Relaxed structures from a DFT study of the step Cl* + H* → HCl(g) (at two top atoms that face each other across a trough (Ge-Cl and Ge-H)) on otherwise H-covered Si(110)

They can include metastable forms, forms that only their symmetry keeps from distorting, and reference structures, such as a clean host or a free molecule. Many lattices were held, and may come from another functional. Learned potentials proposed many of the starting structures, and made any amorphous part.

A slab (1 Cl, 2 Ge, 23 H and 58 Si atoms), relaxed in r2SCAN+rVV10 with the first 24 atoms held:
84
Lattice="11.5311 0 0 0 10.8716 0 0 0 21" pbc="T T F"
H 0 0.499 4.75
H 3.844 0.499 4.75
H 7.687 0.499 4.75
H 1.922 3.578 4.75
H 5.766 3.578 4.75
H 9.609 3.578 4.75
H 0 5.934 4.75
H 3.844 5.934 4.75
H 7.687 5.934 4.75
H 1.922 9.014 4.75
H 5.766 9.014 4.75
H 9.609 9.014 4.75
Si 0 1.359 5.967
Si 3.844 1.359 5.967
Si 7.687 1.359 5.967
Si 1.922 2.718 5.967
Si 5.766 2.718 5.967
Si 9.609 2.718 5.967
Si 0 6.795 5.967
Si 3.844 6.795 5.967
Si 7.687 6.795 5.967
Si 1.922 8.154 5.967
Si 5.766 8.154 5.967
Si 9.609 8.154 5.967
Si 0 -0.001 7.876
Si 3.844 0 7.879
Si 7.687 -0.001 7.879
Si 1.924 4.077 7.877
Si 5.765 4.079 7.878
Si 9.607 4.079 7.876
Si 0.001 5.43 7.874
Si 3.844 5.436 7.88
Si 7.687 5.436 7.88
Si 1.922 9.514 7.877
Si 5.765 9.512 7.881
Si 9.61 9.514 7.876
Si 3.844 1.361 9.798
Si 7.689 1.364 9.794
Si 11.529 1.368 9.786
Si 1.922 2.719 9.795
Si 5.767 2.72 9.799
Si 9.608 2.724 9.794
Si 0 6.785 9.79
Si 3.842 6.793 9.8
Si 7.688 6.795 9.798
Si 1.917 8.146 9.789
Si 9.614 8.147 9.785
Si 5.765 8.151 9.8
Si 11.529 0.013 11.7
Si 1.921 4.071 11.717
Si 5.767 4.106 11.705
Si 9.608 4.077 11.718
Si 0.001 5.435 11.716
Si 3.835 5.436 11.721
Si 7.695 5.449 11.728
Si 1.906 9.514 11.696
Si 5.769 9.507 11.721
Si 9.622 9.511 11.694
Si 3.837 10.853 11.702
Si 7.696 10.858 11.697
Si 3.785 1.314 13.63
Si 7.748 1.314 13.627
Si 11.529 1.366 13.62
Ge 5.766 2.624 13.588
Si 1.913 2.71 13.631
Si 9.617 2.713 13.63
Si 7.707 6.82 13.637
Si 11.525 6.813 13.619
Si 1.885 8.184 13.621
Si 5.796 8.165 13.647
Si 9.617 8.164 13.609
Ge 3.83 6.826 13.665
H 3.805 0.448 14.846
H 7.73 0.447 14.842
H 11.527 0.487 14.827
H 1.924 3.574 14.848
H 9.605 3.576 14.848
H 11.526 5.947 14.836
H 9.629 9.045 14.816
H 1.861 9.071 14.823
H 5.806 9.056 14.846
H 3.786 5.937 14.915
H 7.751 5.963 14.854
Cl 5.77 3.808 15.449

A slab (1 Cl, 2 Ge, 23 H and 58 Si atoms), relaxed in rev-vdW-DF2 with the first 24 atoms held:
84
Lattice="11.5311 0 0 0 10.8716 0 0 0 21" pbc="T T F"
H 0 0.499 4.75
H 3.844 0.499 4.75
H 7.687 0.499 4.75
H 1.922 3.578 4.75
H 5.766 3.578 4.75
H 9.609 3.578 4.75
H 0 5.934 4.75
H 3.844 5.934 4.75
H 7.687 5.934 4.75
H 1.922 9.014 4.75
H 5.766 9.014 4.75
H 9.609 9.014 4.75
Si 0 1.359 5.967
Si 3.844 1.359 5.967
Si 7.687 1.359 5.967
Si 1.922 2.718 5.967
Si 5.766 2.718 5.967
Si 9.609 2.718 5.967
Si 0 6.795 5.967
Si 3.844 6.795 5.967
Si 7.687 6.795 5.967
Si 1.922 8.154 5.967
Si 5.766 8.154 5.967
Si 9.609 8.154 5.967
Si 0 0.002 7.889
Si 3.845 0.003 7.893
Si 7.686 0.002 7.892
Si 1.925 4.074 7.891
Si 5.765 4.076 7.891
Si 9.607 4.076 7.889
Si 0.001 5.432 7.887
Si 3.844 5.44 7.893
Si 7.686 5.439 7.893
Si 1.922 9.51 7.891
Si 5.765 9.509 7.895
Si 9.61 9.511 7.889
Si 3.844 1.359 9.823
Si 7.689 1.362 9.818
Si 11.529 1.367 9.81
Si 1.922 2.722 9.82
Si 5.766 2.722 9.823
Si 9.607 2.727 9.82
Si 0 6.782 9.816
Si 3.842 6.79 9.827
Si 7.688 6.792 9.824
Si 1.916 8.147 9.813
Si 9.614 8.147 9.81
Si 5.765 8.152 9.825
Si 11.528 0.019 11.736
Si 5.767 4.104 11.742
Si 1.904 9.51 11.732
Si 9.623 9.507 11.729
Si 3.836 10.855 11.738
Si 7.697 10.859 11.731
Si 1.921 4.068 11.755
Si 9.607 4.074 11.755
Si 0.001 5.438 11.755
Si 3.833 5.442 11.762
Si 7.696 5.454 11.767
Si 5.769 9.503 11.759
Ge 5.767 2.617 13.638
Si 3.779 1.302 13.687
Si 7.755 1.302 13.682
Si 11.528 1.362 13.674
Si 1.911 2.713 13.686
Si 9.618 2.718 13.685
Ge 3.829 6.825 13.728
Si 7.709 6.817 13.694
Si 11.523 6.808 13.675
Si 1.88 8.192 13.677
Si 5.798 8.173 13.705
Si 9.617 8.17 13.664
H 3.799 0.417 14.904
H 7.737 0.416 14.899
H 11.525 0.463 14.883
H 1.922 3.596 14.906
H 9.605 3.599 14.906
H 7.753 5.94 14.913
H 11.525 5.923 14.895
H 1.853 9.1 14.879
H 5.811 9.085 14.904
H 9.631 9.071 14.872
H 3.784 5.915 14.98
Cl 5.776 3.816 15.514

A slab (1 Cl, 2 Ge, 23 H and 58 Si atoms), relaxed in PBEsol with the first 24 atoms held:
84
Lattice="11.5311 0 0 0 10.8716 0 0 0 21" pbc="T T F"
H 0 0.499 4.75
H 3.844 0.499 4.75
H 7.687 0.499 4.75
H 1.922 3.578 4.75
H 5.766 3.578 4.75
H 9.609 3.578 4.75
H 0 5.934 4.75
H 3.844 5.934 4.75
H 7.687 5.934 4.75
H 1.922 9.014 4.75
H 5.766 9.014 4.75
H 9.609 9.014 4.75
Si 0 1.359 5.967
Si 3.844 1.359 5.967
Si 7.687 1.359 5.967
Si 1.922 2.718 5.967
Si 5.766 2.718 5.967
Si 9.609 2.718 5.967
Si 0 6.795 5.967
Si 3.844 6.795 5.967
Si 7.687 6.795 5.967
Si 1.922 8.154 5.967
Si 5.766 8.154 5.967
Si 9.609 8.154 5.967
Si 0 -0.001 7.877
Si 3.844 0 7.88
Si 7.687 0 7.879
Si 1.925 4.077 7.878
Si 5.765 4.078 7.879
Si 9.607 4.079 7.877
Si 0.001 5.43 7.875
Si 3.844 5.437 7.881
Si 7.686 5.437 7.88
Si 1.921 9.513 7.878
Si 5.765 9.512 7.882
Si 9.609 9.513 7.877
Si 3.844 1.361 9.799
Si 7.689 1.364 9.795
Si 11.529 1.367 9.788
Si 1.922 2.719 9.796
Si 5.766 2.72 9.8
Si 9.608 2.724 9.796
Si 0 6.785 9.792
Si 3.842 6.793 9.802
Si 7.688 6.795 9.799
Si 1.916 8.146 9.79
Si 9.614 8.147 9.787
Si 5.765 8.152 9.801
Si 11.529 0.012 11.703
Si 1.921 4.072 11.718
Si 5.767 4.107 11.706
Si 9.608 4.077 11.72
Si 0.001 5.436 11.719
Si 3.834 5.439 11.725
Si 7.696 5.45 11.73
Si 1.906 9.512 11.7
Si 5.769 9.507 11.722
Si 9.621 9.509 11.697
Si 3.837 10.853 11.703
Si 7.696 10.858 11.698
Si 3.783 1.313 13.632
Si 7.749 1.314 13.63
Si 11.529 1.364 13.623
Ge 5.766 2.625 13.589
Si 1.911 2.71 13.633
Si 9.619 2.713 13.632
Si 7.705 6.818 13.641
Si 11.525 6.813 13.623
Si 1.886 8.182 13.627
Si 5.795 8.166 13.648
Si 9.615 8.163 13.615
Ge 3.833 6.824 13.672
H 11.527 0.475 14.841
H 1.861 9.08 14.838
H 9.628 9.055 14.831
H 3.804 0.438 14.858
H 7.73 0.436 14.854
H 1.922 3.583 14.861
H 9.607 3.584 14.861
H 3.804 5.92 14.922
H 7.736 5.944 14.866
H 11.526 5.936 14.85
H 5.807 9.066 14.857
Cl 5.769 3.818 15.445

A slab (2 Ge, 22 H and 58 Si atoms), relaxed in r2SCAN+rVV10 with the first 24 atoms held:
82
Lattice="11.5311 0 0 0 10.8716 0 0 0 20" pbc="T T F"
H 0 0.499 4.75
H 3.844 0.499 4.75
H 7.687 0.499 4.75
H 1.922 3.578 4.75
H 5.766 3.578 4.75
H 9.609 3.578 4.75
H 0 5.934 4.75
H 3.844 5.934 4.75
H 7.687 5.934 4.75
H 1.922 9.014 4.75
H 5.766 9.014 4.75
H 9.609 9.014 4.75
Si 0 1.359 5.967
Si 3.844 1.359 5.967
Si 7.687 1.359 5.967
Si 1.922 2.718 5.967
Si 5.766 2.718 5.967
Si 9.609 2.718 5.967
Si 0 6.795 5.967
Si 3.844 6.795 5.967
Si 7.687 6.795 5.967
Si 1.922 8.154 5.967
Si 5.766 8.154 5.967
Si 9.609 8.154 5.967
Si 3.844 -0.001 7.883
Si 7.688 -0.001 7.881
Si 1.923 4.076 7.879
Si 5.765 4.079 7.874
Si 9.609 4.079 7.878
Si 0.001 5.433 7.877
Si 3.844 5.434 7.874
Si 7.686 5.436 7.879
Si 1.922 9.513 7.881
Si 5.765 9.513 7.883
Si 9.61 9.514 7.877
Si 0 10.87 7.877
Si 3.844 1.358 9.806
Si 7.69 1.363 9.797
Si 11.529 1.359 9.791
Si 1.92 2.713 9.794
Si 5.767 2.716 9.79
Si 9.61 2.721 9.795
Si 3.841 6.797 9.79
Si 7.689 6.799 9.794
Si 11.53 6.791 9.794
Si 1.919 8.149 9.798
Si 5.765 8.154 9.805
Si 9.611 8.153 9.792
Si 7.694 0.005 11.717
Si 11.528 0.002 11.71
Si 1.918 4.068 11.712
Si 5.769 4.095 11.697
Si 9.609 4.077 11.716
Si 0.001 5.435 11.715
Si 3.84 5.417 11.696
Si 7.692 5.444 11.712
Si 1.915 9.508 11.717
Si 5.77 9.519 11.725
Si 9.611 9.511 11.711
Si 3.839 10.865 11.725
Si 3.81 1.356 13.646
Si 7.711 1.361 13.644
Si 11.527 1.365 13.622
Si 1.908 2.711 13.628
Ge 5.756 2.708 13.623
Si 9.616 2.714 13.628
Ge 3.848 6.806 13.621
Si 7.701 6.801 13.628
Si 11.523 6.798 13.627
Si 9.613 8.147 13.622
Si 1.895 8.153 13.644
Si 5.798 8.155 13.646
H 7.715 0.48 14.849
H 11.525 0.49 14.833
H 1.905 3.591 14.836
H 9.626 3.587 14.841
H 7.703 5.921 14.836
H 11.514 5.925 14.84
H 1.892 9.034 14.85
H 9.615 9.021 14.834
H 3.814 0.481 14.856
H 5.795 9.03 14.856

A slab (2 Ge, 22 H and 58 Si atoms), relaxed in rev-vdW-DF2 with the first 24 atoms held:
82
Lattice="11.5311 0 0 0 10.8716 0 0 0 20" pbc="T T F"
H 0 0.499 4.75
H 3.844 0.499 4.75
H 7.687 0.499 4.75
H 1.922 3.578 4.75
H 5.766 3.578 4.75
H 9.609 3.578 4.75
H 0 5.934 4.75
H 3.844 5.934 4.75
H 7.687 5.934 4.75
H 1.922 9.014 4.75
H 5.766 9.014 4.75
H 9.609 9.014 4.75
Si 0 1.359 5.967
Si 3.844 1.359 5.967
Si 7.687 1.359 5.967
Si 1.922 2.718 5.967
Si 5.766 2.718 5.967
Si 9.609 2.718 5.967
Si 0 6.795 5.967
Si 3.844 6.795 5.967
Si 7.687 6.795 5.967
Si 1.922 8.154 5.967
Si 5.766 8.154 5.967
Si 9.609 8.154 5.967
Si 0 0.001 7.89
Si 3.844 0.002 7.896
Si 7.688 0.002 7.894
Si 1.923 4.073 7.892
Si 5.765 4.076 7.887
Si 9.609 4.076 7.891
Si 0.001 5.436 7.891
Si 3.844 5.437 7.886
Si 7.686 5.439 7.892
Si 1.922 9.51 7.894
Si 5.765 9.51 7.896
Si 9.61 9.511 7.89
Si 3.845 1.355 9.831
Si 7.689 1.361 9.823
Si 11.53 1.356 9.817
Si 1.92 2.714 9.82
Si 5.767 2.717 9.813
Si 9.611 2.723 9.821
Si 3.842 6.795 9.813
Si 7.69 6.798 9.818
Si 11.529 6.79 9.82
Si 1.92 8.151 9.823
Si 5.765 8.156 9.83
Si 9.611 8.157 9.818
Si -0.001 0.004 11.749
Si 1.919 4.065 11.747
Si 5.767 4.091 11.734
Si 3.843 5.421 11.734
Si 7.69 5.448 11.746
Si 9.611 9.51 11.749
Si 7.69 0.013 11.757
Si 9.608 4.074 11.753
Si 0.002 5.439 11.752
Si 1.92 9.5 11.757
Si 5.769 9.514 11.764
Si 3.842 10.869 11.765
Si 3.813 1.36 13.703
Si 7.701 1.368 13.702
Si 11.524 1.36 13.676
Si 1.905 2.716 13.679
Si 9.614 2.718 13.681
Ge 5.749 2.754 13.718
Ge 3.861 6.76 13.717
Si 7.705 6.797 13.678
Si 11.527 6.795 13.681
Si 1.909 8.145 13.702
Si 5.798 8.153 13.702
Si 9.616 8.153 13.675
H 3.809 0.46 14.911
H 7.714 0.46 14.904
H 11.523 0.467 14.89
H 1.9 3.616 14.889
H 9.628 3.612 14.895
H 7.709 5.896 14.888
H 11.512 5.901 14.894
H 9.617 9.046 14.89
H 1.896 9.052 14.905
H 5.802 9.053 14.91

A slab (2 Ge, 22 H and 58 Si atoms), relaxed in PBEsol with the first 24 atoms held:
82
Lattice="11.5311 0 0 0 10.8716 0 0 0 20" pbc="T T F"
H 0 0.499 4.75
H 3.844 0.499 4.75
H 7.687 0.499 4.75
H 1.922 3.578 4.75
H 5.766 3.578 4.75
H 9.609 3.578 4.75
H 0 5.934 4.75
H 3.844 5.934 4.75
H 7.687 5.934 4.75
H 1.922 9.014 4.75
H 5.766 9.014 4.75
H 9.609 9.014 4.75
Si 0 1.359 5.967
Si 3.844 1.359 5.967
Si 7.687 1.359 5.967
Si 1.922 2.718 5.967
Si 5.766 2.718 5.967
Si 9.609 2.718 5.967
Si 0 6.795 5.967
Si 3.844 6.795 5.967
Si 7.687 6.795 5.967
Si 1.922 8.154 5.967
Si 5.766 8.154 5.967
Si 9.609 8.154 5.967
Si 3.844 0 7.884
Si 7.688 -0.001 7.881
Si 1.923 4.075 7.879
Si 5.765 4.079 7.873
Si 9.609 4.079 7.878
Si 0.001 5.433 7.877
Si 3.844 5.434 7.873
Si 7.686 5.437 7.879
Si 1.921 9.513 7.882
Si 5.765 9.513 7.884
Si 9.61 9.514 7.877
Si 0 10.87 7.877
Si 3.845 1.357 9.808
Si 7.69 1.363 9.798
Si 11.529 1.358 9.792
Si 1.92 2.712 9.795
Si 5.768 2.715 9.788
Si 9.611 2.721 9.796
Si 3.842 6.797 9.788
Si 7.69 6.8 9.795
Si 11.529 6.79 9.794
Si 1.919 8.148 9.799
Si 5.765 8.154 9.807
Si 9.612 8.154 9.792
Si 7.692 0.008 11.719
Si 11.53 0.001 11.712
Si 1.919 4.067 11.711
Si 5.769 4.095 11.695
Si 9.609 4.076 11.716
Si 0.002 5.435 11.715
Si 3.842 5.417 11.694
Si 7.692 5.444 11.712
Si 1.918 9.504 11.72
Si 5.77 9.518 11.728
Si 9.612 9.511 11.713
Si 3.841 10.865 11.728
Si 3.814 1.364 13.647
Si 7.703 1.369 13.645
Si 11.526 1.364 13.622
Si 1.906 2.712 13.628
Ge 5.752 2.729 13.635
Si 9.614 2.713 13.629
Ge 3.859 6.783 13.634
Si 7.705 6.799 13.628
Si 11.528 6.798 13.627
Si 1.908 8.142 13.646
Si 5.798 8.148 13.647
Si 9.617 8.147 13.623
H 11.524 0.48 14.845
H 1.903 3.602 14.846
H 7.707 5.91 14.846
H 11.516 5.913 14.849
H 9.618 9.03 14.846
H 3.817 0.478 14.867
H 7.707 0.476 14.859
H 9.625 3.597 14.851
H 1.903 9.035 14.861
H 5.794 9.034 14.868
